First-principles data

At the optB88-vdW//rev-vdW-DF2 level, Zn–C₂H₅ bond cleavage in adsorbed Zn(C₂H₅) to give adsorbed fragments on Mo(110) (remark: the same calculation in rev-vdW-DF2 missed its lab check) shows an intrinsic activation energy of the surface step, from the adsorbed reactant of 0.25 eV.
According to r2SCAN+rVV10//rev-vdW-DF2, H loss from cyclo[C(CH₂)CHCHCHCH]* to the surface, giving cyclo[C(CH)CHCHCHCH]* + H*, on Ir(211) (remark: the same calculation in rev-vdW-DF2 missed its lab check) has an intrinsic activation energy of the surface step, from the adsorbed reactant of 0.83 eV and a TS energy vs. gas-phase reactant of -3.76 eV.
According to r2SCAN+rVV10//rev-vdW-DF2, splitting of chemisorbed MoO₂ into adsorbed MoO and an oxygen adatom on Si-terminated MoSi₂(112) with the tetragonal structure (remark: the same calculation in rev-vdW-DF2 missed its lab check; a much lower path may exist) has an intrinsic activation energy of the surface step, from the adsorbed reactant of 1.35 eV.
At the RPBE//rev-vdW-DF2 level, the Ir(CH₂CHCH₂)(CO)₂* → Ir(CO)₂* + CH₂CHCH₂* step on the Si-terminated IrSi(011) surface, indexed with b < a < c (remark: the top lies below the separated reactants or products) shows an intrinsic activation energy of the surface step, from the adsorbed reactant of -0.03 eV.
At the rev-vdW-DF2 level, conversion of the ring substituent C(C)(CH) to C(C)₂ in adsorbed cyclo[C(C(C)(CH))CHCHC(CH₂)CHCH], with release of H* onto Ru(0001) (remark: this method missed its lab check) shows an intrinsic activation energy of the surface step, from the adsorbed reactant of 0.47 eV.
According to RPBE//rev-vdW-DF2, the reaction AlH(CH₃)₂F* → AlH(CH₃)F* + CH₃* on Al-terminated γ-TiAl(110) (remark: further bonds break past the saddle) has an intrinsic activation energy of the surface step, from the adsorbed reactant of 0.58 eV.
At the r2SCAN+rVV10//rev-vdW-DF2 level, the reaction CH2NH* → CH2N* + H* on Si-terminated NiSi2(111) (remark: the same calculation in rev-vdW-DF2 missed its lab check) shows an intrinsic activation energy of the surface step, from the adsorbed reactant of 1.10 eV and a TS energy vs. gas-phase reactant of -0.47 eV.
According to RPBE//rev-vdW-DF2, SiBrCH₃* → SiCH₃* + Br* on C49 TiSi₂(021) (Si-terminated, a < c < b setting) (remark: the saddle is mainly another motion than the bond's breaking) has an intrinsic activation energy of the surface step, from the adsorbed reactant of 0.45 eV.
At the optB88-vdW//rev-vdW-DF2 level, the reaction Hf(N(CH3)2)3(NH2)* → Hf(N(CH3)2)2(NH2)* + N(CH3)2* on Hf/N-terminated HfN(100) (remark: the same calculation in rev-vdW-DF2 missed its lab check) shows an intrinsic activation energy of the surface step, from the adsorbed reactant of 1.22 eV.
At the RPBE//rev-vdW-DF2 level, N₂O(a) → NO(a) + N(a) on the Cu(111) facet shows an intrinsic activation energy of the surface step, from the adsorbed reactant of 1.96 eV and a TS energy vs. gas-phase reactant of 2.06 eV.
According to RPBE//rev-vdW-DF2, the reaction Rh(CH2CHCH)* → Rh* + CH2CHCH* on Si-terminated MnP-type RhSi(011) (axes b < a < c) (remark: DFT didn't follow the whole path) has an intrinsic activation energy of the surface step, from the adsorbed reactant of 0.31 eV.
According to RPBE//rev-vdW-DF2, COH(a) → OH(a) + C(a), TiN(100), N/Ti termination has an intrinsic activation energy of the surface step, from the adsorbed reactant of 0.40 eV.